amorphous multicomponent oxide with In, Ga and Zn cations in a mole ratio of 5:1:6, O atom (of those within 4 Å) whose 1s level changes most at an O vacancy (charge 0); r2SCAN with a full core hole (remark: such values missed their lab check; a learned potential made the glass; some sites may ionize in a larger cell; some sites include a lasting rearrangement of the glass); onset of the O K-edge absorption (where the cross-section reaches 0.25 Mb, with 1 eV broadening, calibrated to ZnO's measured peak, mean over 26 sites): 531.66 eV; onset of the O K-edge absorption (where the cross-section reaches 0.25 Mb, with 1 eV broadening, calibrated to ZnO's measured peak, lowest of 26 sites): 530.87 eV; onset of the O K-edge absorption (where the cross-section reaches 0.25 Mb, with 1 eV broadening, calibrated to ZnO's measured peak, highest of 26 sites): 532.59 eV; scatter (1σ) of the onset of the O K-edge absorption (over 26 sites): 0.51 eV; onset of the O K-edge absorption (where the cross-section reaches 0.25 Mb, with 1 eV broadening, calibrated to ZnO's measured peak, mean over the 3 sites where it's bonded to 1 Ga and 3 Zn): 532.37 eV; onset of the O K-edge absorption (where the cross-section reaches 0.25 Mb, with 1 eV broadening, calibrated to ZnO's measured peak, mean over the 3 sites where it's bonded to 2 In, 1 Ga and 1 Zn): 531.55 eV
InGaZnO4 in a low-density amorphous state at 4.75 g/cm³, O atom (neighbours Ga at 1.81 Å (which has 4 O), In at 2.09 Å (5 O), Zn at 2.18 Å (5 O), In at 2.41 Å (5 O)), defect-free, quenched sample 8, 1 eV broadening, energy scale calibrated to ZnO's measured peak; r2SCAN with half a core hole (remark: such values missed their lab check; a learned potential made the glass); onset of the O K-edge absorption (where the cross-section reaches 0.25 Mb): 531.89 eV; centroid of the O K-edge absorption (over 528 to 548 eV): 538.80 eV; peak energy of the O K-edge absorption (1st of 3 peaks): 534.8 eV; peak energy of the O K-edge absorption (2nd of 3 peaks): 538.4 eV; peak energy of the O K-edge absorption (3rd of 3 peaks): 540.3 eV
alpha-cristobalite SiO2 (101) surface carrying 4.9 × 10¹⁴ single silanols/cm², band of the umbrella of CH3 bonded to C (mixed with the wag of CH2 bonded to C and O; 2 modes per cell) at the reacting site after the step O-H* + SiMe3(OEt) → O-SiMe2(OEt)* + CH4, 1.6 nm² cell; DFT (PBEsol) (remark: not checked against measurements; the product may have lower forms; rough, from few k-points); infrared intensity (per cell, summed over both in-plane directions): 24 km/mol
α-Al2O3 (R-3c), C on Al's site next to Si on Al's site, charge +1, spin 1/2, about C3 symmetry, nucleus: Al with 6 O at 1.80 to 2.14 Å, 3.12 Å from the atom with the most spin, mean of 3 alike; hybrid DFT (HSE06) (remark: the isotropic part lacks core polarization); isotropic ²⁷Al hyperfine coupling a: 15.7 MHz; axial ²⁷Al hyperfine coupling b (A∥ = a + 2b): 1.48 MHz
gas-phase reaction Hf(CH3)2Cp2 + Si(OH)3(Si(OH)3) → Hf(Si(OH)3)(CH3)2Cp + Si(OH)3(cyclo[CHCHCHCHCH]), second reactant: a molecular model of an oxygen vacancy, which is an Si-Si bond; surface modeled: silica; ωB97M-V//ωB97X-D3(BJ) (remark: not checked against measurements; the new group bends back onto the metal, which a surface may not allow); reaction enthalpy at 298 K: 153.6 kJ/mol; Gibbs energy of reaction at 100 °C and 1 bar: 141.6 kJ/mol; Gibbs energy of reaction at 200 °C and 1 bar: 138.7 kJ/mol; Gibbs energy of reaction at 300 °C and 1 bar: 135.7 kJ/mol; Gibbs energy of reaction at 400 °C and 1 bar: 132.7 kJ/mol
orthorhombic lead zirconate, point defect Ag(i); r2SCAN with HSE06 band edges (remark: a lower state may be missing; less sure for a partly filled d or f shell; the carriers may be the host's own; the host's gap is unsure); transition level above valence band (+3/+1): 0.78 eV; transition level below conduction band (+3/+1): 3.07 eV; transition level above valence band (+1/-1): 3.31 eV; transition level below conduction band (+1/-1): 0.55 eV
splitting of surface-bound HI into hydrogen and iodine adatoms on the (111) face of rhodium precovered with 7.0 chlorine atoms per square nanometer, 1.01 nm² cell; harmonic transition-state theory on r2SCAN+rVV10//rev-vdW-DF2 (remark: the same calculation in rev-vdW-DF2 missed its lab check on clean surfaces' barriers; an adsorbed state may be short-lived; the slab's lower magnetic state isn't used); log10 of the forward rate constant in s⁻¹ (200 °C): 11.0; log10 of the forward rate constant in s⁻¹ (300 °C): 11.4; log10 of the forward rate constant in s⁻¹ (400 °C): 11.7
tungsten disilicide (I4/mmm, tetragonal), point defect Y(W); optB86b-vdW on r2SCAN geometries (remark: not checked against measurements; may not be converged with the cell's size); solution energy (against bulk Y and bulk W): 2.34 eV
the reaction Al(CH3CH(CH2)CH3)3* → Al(CH3CH(CH2)CH3)2* + CH3CH(CH2)CH3* on Al/Sc-terminated Al3Sc(111) precovered with 5.4 I per nm², 2.03 nm² cell; rev-vdW-DF2 (remark: this method missed its lab check on clean surfaces' barriers; the saddle has no imaginary mode on a rigid slab); activation barrier from the adsorbed reactant: 0.89 eV
osmium monosilicide (Pm-3m, cubic), free-standing (111) nanofilm (thickness 0.76 nm), 9 atomic layers, both faces Si-terminated, 300 K, current along [1-21]; RPBE on rescaled r2SCAN geometries (remark: not checked against measurements); ballistic conductance per width: 6.68 G₀/nm; ballistic conductance per cross-sectional area: 0.671 ×10¹⁵ S/m²; ratio to the bulk's ballistic conductance per area: 1.38; ratio to the bulk's conductivity (at the same constant relaxation time): 0.682
one adsorbed Ir atom at a B-type step (triangular microfacet) of Ir(111) with an alternating Ir–Ru step edge; r2SCAN+rVV10 (remark: this method missed its lab check on barriers; the slab's magnetism may be an artefact; the added element's arrangement is assumed); barrier for descending the step by exchange, from its upper edge: 0.445 eV; Ehrlich-Schwoebel barrier by exchange (descent saddle less terrace saddle): -0.123 eV
silicon-rich hydrogenated amorphous silicon nitride (SiN:H) with 13% H (modelled as Si52N56H16), reaction Si-Si + H2 → Si-H + H-Si of one molecule with one Si-Si bond, at one 2.37 Å bond picked as typical, with the attacked Si bonded to 1 H, 2 N and 1 Si, and the leaving Si to 2 N and 2 Si at angles of 105°, 115° and 124° to the bond; rev-vdW-DF2 on r2SCAN+rVV10 geometries (remark: not checked against measurements; the glass is a bond-switching model); energy of the molecule beside the bond before it reacts (relative to the free gas and the empty glass): 1.67 eV
Ru (10-11)[1-210] STGB (hcp), pulled along its normal at 0 K with the lateral lattice held, 28-site bicrystal 2.7 Å across at its narrowest with boundaries 14 Å apart, 450 eV cutoff; DFT (PBEsol) (remark: not checked against measurements; usually a few % past an instability); ideal tensile strength (the highest normal stress): 42.2 GPa
wurtzite beryllium oxide (P63mc, hexagonal), (Li(Be) + V(Be)) complex, in its lowest form at each charge; DFT (r2SCAN) (remark: the pair may not be bound; not checked against measurements); transition level above valence band (-1/-2): 1.79 eV; pressure coefficient of the transition level's height above the valence band (-1/-2): 10 meV/GPa; pressure coefficient of the transition level's depth below the conduction band (-1/-2): 39 meV/GPa
amorphous indium tungsten zinc oxide (In:W:Zn = 3:1:2 in atomic ratio) with interstitial hydrogen, charge -1, as a hydroxyl whose O is bonded to Zn at 2.05 Å, In at 2.17 Å, In at 2.36 Å, with the next O 1.96 Å from H; DFT (r2SCAN) (remark: a learned potential made the glass; this method's wavenumbers just missed their lab check); harmonic O-H stretch wavenumber: 3507 cm-1; O-H bond length: 0.977 Å; Bader charge of H: 0.59 e
pristine NiAl(110), ordered monolayer of the phosphonic acid C11H23O3P (R-PO(OH)2 → RPO3H* + ½ H2, R = undec-10-enyl), 4.33 molecules per nm², 1 per cell; optB88-vdW on rev-vdW-DF2 geometries (remark: not checked against measurements; noisy by about 0.05 eV); work function of the uncoated surface: 4.92 eV
diffusion of the O vacancy along the Σ3 (112)[1-10] symmetric tilt grain boundary in rock-salt MgO, charge +2; DD-PBE0 (remark: the same calculation in r2SCAN missed its lab check; no finite-size charge correction); migration barrier (along [1-10]): 1.51 eV; migration barrier (along [11-1]): 1.54 eV; migration barrier in the easiest direction minus the bulk's: -0.71 eV
amorphous multicomponent oxide with In, Ga and Zn cations in a mole ratio of 4:1:1, O atom (neighbours Zn at 2.00 Å (which has 4 O), In at 2.14 Å (5 O), In at 2.15 Å (5 O), In at 2.36 Å (6 O)), defect-free, quenched sample 6, 1 eV broadening, energy scale calibrated to ZnO's measured peak; r2SCAN with a full core hole (remark: not checked against measurements; a learned potential made the glass); peak cross-section of the O K-edge absorption (1st of 2 peaks): 1.16 Mb; peak cross-section of the O K-edge absorption (2nd of 2 peaks): 0.80 Mb
isolated Ru adatom at a close-packed step edge of Pd(100); transition-state theory on PBEsol (remark: the same calculation in r2SCAN+rVV10 missed its lab check on barriers; the adatom is metastable, as it's lower once it enters or rearranges the surface; the prefactor is assumed, and may be tenfold off); rate per path of descending the step by exchange (25 °C): 4.4e+06 s⁻¹; rate per path of descending the step by exchange (100 °C): 6.6e+07 s⁻¹; rate per path of descending the step by exchange (250 °C): 1.5e+09 s⁻¹; rate per path of descending the step by exchange (400 °C): 8.1e+09 s⁻¹
monoclinic zirconia, (Si(Zr) + V(Zr)) complex, charge -4, C1 symmetry, local vibrational mode: the highest of 3, mainly a stretch of O-Si; DFT (r2SCAN); share of the mode's kinetic energy (on an O 1.58 Å from the defect's Si, the higher in share of 2 such): 0.49; share of the mode's kinetic energy (on the defect's Si): 0.37; share of the mode's kinetic energy (on an O 1.58 Å from the defect's Si, the lower in share of 2 such): 0.11
an O vacancy with added 2 H near the interface of amorphous La2O3 on amorphous SiO2, 0.5 Å into the amorphous La2O3 from interface 1; hybrid DFT (HSE06) (remark: one site in one model; a nearby site is lower; a lower state of another sort isn't counted; includes a wider rearrangement of the stack; a lower structure may be missing; the passivant doesn't stay bonded at the defect; an unsure charge correction; not checked against measurements); binding energy (positive if bound) relative to 2 separate atoms of interstitial H 3.5 Å into the amorphous SiO2 (Fermi level at the VBM of amorphous La2O3): 0.92 eV
F solute at the Σ5 (210)[001] STGB in bcc W, 1.11 solute atoms per nm²; RPBE (remark: the same calculation in r2SCAN missed its lab check); segregation energy from its most stable site in bulk W (negative if bound) (most stable site): -3.11 eV
a single Au adatom on monolayer MoS2 under 1.5% of biaxial tension; HSE06//r2SCAN+rVV10 (remark: the same calculation in r2SCAN+rVV10 missed its lab check on barriers); hopping diffusion barrier in the easiest direction: 0.072 eV
C (Fd-3m), Ge on C's site next to N on C's site, in its lowest form at each charge; DD-r2SCAN; relaxation volume (charge +1, Fermi level at the valence band top): 10.4 Å³; relaxation volume (charge +1, Fermi level at the conduction band bottom): 11.2 Å³; slope of the formation energy with tensile biaxial strain in the (001) plane (charge +1, Fermi level at the valence band top): -542 meV/%; slope of the formation energy with tensile strain under uniaxial stress along [110] (charge +1, Fermi level at the valence band top, minimum over orientations): -279 meV/%; slope of the formation energy with tensile strain under uniaxial stress along [110] (charge +1, Fermi level at the valence band top, maximum over orientations): -257 meV/%
As_2O≡Ga• centre near the interface of Al2O3 on cation-terminated In0.5Ga0.5As(001), 0.5 Å into the In0.5Ga0.5As from interface 2, the lower cation-terminated (001) face of In0.5Ga0.5As against Al2O3, total charge 0, reaction: among the atoms of Ga-H + H′2, a step that breaks In-H and H-H and forms Ga-H, In-O and H-H; DFT (r2SCAN) (remark: one path at one site in one model; a more direct path may be much lower; the reactants have a lower arrangement; only H's modes are counted; not checked against measurements); zero-point correction to the forward barrier (with hydrogen): 0.010 eV; zero-point correction to the forward barrier (with deuterium): 0.007 eV; zero-point correction to the reverse barrier (with hydrogen): -0.047 eV; zero-point correction to the reverse barrier (with deuterium): -0.033 eV; zero-point correction to the reaction energy (with hydrogen): 0.056 eV; zero-point correction to the reaction energy (with deuterium): 0.040 eV
diamond-cubic Ge (Fd-3m), Bi on Ge's site next to P on Ge's site, at the measured lattice, charge +1, spin 1/2, about Cs symmetry, nucleus: Bi with 3 Ge at 2.70 Å and 1 P at 2.76 Å, part of the defect, 2.76 Å from the atom with the most spin; DD-PBE0 on HSE06 geometries (remark: this charge is never the stable one; the isotropic part lacks core polarization); isotropic ²⁰⁹Bi hyperfine coupling a: 5902 MHz; axial ²⁰⁹Bi hyperfine coupling b (A∥ = a + 2b): 79.8 MHz
zinc-blende gallium phosphide, point defect Ir(Ga), net spin 0 μB at charge 0 and 1 μB at charge -1, in a metastable form at charge -1; DD-r2SCAN (remark: the spin is unsure; a lower electronic state was found; such barriers missed their lab check, and real ones can be far lower); Marcus capture barrier (electron capture at charge 0): 0.96 eV; Marcus capture barrier (hole capture at charge -1): 1.31 eV
iridium monosilicide (Pnma, orthorhombic), vacancy-mediated migration of iron, on Ir's site, paired with a vacancy of Ir, axes b < a < c; PBEsol on r2SCAN geometries (remark: not checked against measurements); solute-vacancy binding energy (positive if they attract): 0.01 eV
4-atom Mg cluster on TiN(111) capped by 1 ML NH occupying the N sites of the following layer, unreacted with the surface; r2SCAN+rVV10 (remark: this method missed its lab check; an idealized termination); energy of the heaped or upright form less the flat-lying form: 0.48 eV
hydroxylated m-HfO2(-111) surface with terminal OH, bridging OH and H2O coverages of 2.3, 2.3 and 2.3 nm⁻², surface O atom (bonded to H and 2 Hf, and to Ti of the adsorbate; 1.0 Å below the adsorbate-free surface's top heavy atom) beside the adsorbed product of the step O-H* + Ti(OiPr)4 → O-Ti(OiPr)3* + iPrOH, coverage 0.76 per nm²; r2SCAN ΔSCF on r2SCAN+rVV10 geometries (remark: its lab check passed, but had no case like this; the product may have lower forms); core-level O 1s binding energy (from the vacuum level of the adsorbate-free surface, calibrated to one measured line): 536.60 eV; core-level O 1s binding-energy shift (relative to the substrate's own line): 1.86 eV; initial-state part of the O 1s shift (relative to the substrate's own line): 1.01 eV; final-state (screening) part of the O 1s shift (relative to the substrate's own line): 0.85 eV
homogeneous gas-phase protolytic reaction between SnH3(CH3) and H2 producing SnH4 and CH4; r2SCAN-D4//ωB97X-D3(BJ) (remark: the same calculation in ωB97M-V missed its lab check on activation energies); activation enthalpy at 298 K (from separated reactants, singlet path): 269.4 kJ/mol
decomposition of chemisorbed or physisorbed N(CH3)3 to surface-bound CH3N(CH2)CH3 and H on Al/Ru-terminated RuAl(110); harmonic transition-state theory on optB88-vdW//rev-vdW-DF2 (remark: the same calculation in rev-vdW-DF2 missed its lab check on barriers); log10 of the forward rate constant in s⁻¹ (200 °C): 6.5; log10 of the forward rate constant in s⁻¹ (300 °C): 7.6; log10 of the forward rate constant in s⁻¹ (400 °C): 8.3; log10 of the backward rate constant in s⁻¹ (300 °C, per site at unit coverages): 5.7; log10 of the reaction probability per collision from the gas (300 °C): -0.2